First-principles data

Task: estimate the PBE+D3 result for Ge2 Sn1 (Imm2, orthorhombic).
Answer: computed band gap E_g 0.00 eV

Q: What does HSE06@PBE give for GeSi9 (R3m)?
A: The computed max. energy gap near E_F is 1.123 eV and the computed E_LUMO − E_HOMO is 1.123 eV.

Q: What does MACE-MPA-0 (machine-learned potential) give for ordered W0.5Mo0.5Pt (Pmm2, orthorhombic)?
A: The bulk modulus K is 311 GPa.

Task: estimate the SevenNet-0 (machine-learned potential) result for Al1 Ga1 N3 Y1 (Cm, monoclinic).
Answer: bulk modulus K 150 GPa

Task: estimate the LDA result for a (110) film of Ta (about 14 Å thick, with W for the outermost Ta).
Answer: density of electronic states g(E) within roughly 0.2 eV on either side of the Fermi level 1.138 states/eV per atom

Q: What does PBE+D3(BJ) give for a neutral Se monovacancy (VSe) (6-fold site) in Sc2 Se2 Te1 (R3m, rhombohedral) (biaxially strained by -1% in the (0001) plane, cell of 35 atoms)?
A: The computed max. energy gap near E_F is 0.248 eV and the computed E_LUMO − E_HOMO is 0.248 eV.

Task: estimate the LDA result for Mg1 O3 Si1(100) (C2/m, monoclinic) (thickness t = 18.5 Å).
Answer: conduction band minimum below the vacuum level 3.80 eV

Task: estimate the PBE+D3(BJ) result for substitutional Sb on the Se site (SbSe) (next to 3 Sn) in Nb1 S4 Se2 Sn2 (P3m1, trigonal) (1 out of 8).
Answer: unit-cell edge length a 3.595 Å, unit-cell edge length c 17.77 Å, average bond length at the dopant site (3 nearest neighbors) 2.927 Å and atomic volume change ΔΩ/Ω_0 0.432 %

Task: estimate the CHGNet 0.3.0 (machine-learned potential) result for CuPt-ordered In0.5Ga0.5P(11-20) (R3m, rhombohedral) (thickness t = 4.0 Å).
Answer: surface energy σ 0.27 J m-2

Task: estimate the TPSS result for an atomically thin sheet of ordered Sn0.75Ge0.25O (I4mm, tetragonal) (number of layers: 1).
Answer: average electron effective mass 0.44 m_0

Task: estimate the BLYP result for the (100) surface of ScVAlAs (Pmn21) (7.5 Å film).
Answer: work function φ 3.13 eV

Task: estimate the r2SCAN0 result for a neutral P-on-S antisite (PS) in B1 P1 S4 (I222, orthorhombic) (biaxially strained by +2.4% in the (001) plane, cell of 36 atoms).
Answer: computed E_LUMO − E_HOMO 2.839 eV, total spin moment per cell 1 μB and largest on-site spin moment 0.367 μB